First-principles data

formula  system  method  remark  height gained by the departing fragment at t = 13.77 fs [Å]  height gained by the departing fragment at t = 25.37 fs [Å]  height gained by the departing fragment at t = 39.99 fs [Å]  height gained by the departing fragment at t = 57.12 fs [Å]  height gained by the departing fragment at t = 76.79 fs [Å]  height gained by the departing fragment at t = 96.63 fs [Å]
rearranged form of amorphous HfO2 with F, then modified (O replaced by 2 F: 1.7 per nm²)  recoil ejection of HfF from the surface, simulated at 0 K in a 1.19 nm² cell, one trajectory: HfF (5 Hf-O and 2 Hf-F bonds to the surface, Hf 3.35 Å below the highest atom) kicked as a whole along the outward normal with 18.64 eV, the departing fragment being the kicked atoms plus any ligands held on them, less any that have broken away  r²SCAN molecular dynamics  may be off, as the trajectory didn't conserve energy well; a learned potential made the glass  0.57  1.02  1.52  2.02  2.56  3.05